DFT results

Task: estimate the r²SCAN+rVV10 result for a surface Si atom (bonded to 3 Si, and to N of the adsorbate; 0.4 Å below the adsorbate-free surface's top heavy atom) beside intact adsorbed HNEt2 on clean Si(100)-p(2×2) surface with asymmetric dimers (surface concentration Γ = 0.85 nm⁻²).
Answer: smallest bonded Si–Si distance 2.36 Å, length of the longest silicon–silicon bond 2.42 Å and d(Si–N_ads) 1.93 Å

Task: estimate the r²SCAN+rVV10 result for a surface Si atom (bonded to 2 Si and 4 Ti, and to Si of the adsorbate; 0.1 Å above the adsorbate-free surface's top heavy atom) beside intact adsorbed Si2Cl6 on clean C54-TiSi2(001) slab (surface concentration Γ = 0.64 nm⁻²) (remark: the thin slab distorts; the surface is metastable, as it has a lower form; partly dissociated, with a bond stretched by over 18%; at best metastable, as a reacted form is lower; a bond of the surface opens).
Answer: smallest bonded Si–Si distance 2.59 Å, length of the longest silicon–silicon bond 2.61 Å, shortest Si–Ti bond 2.64 Å, maximum bond distance r_max(Si–Ti) 2.94 Å and Si–Si bond length to the adsorbate 2.39 Å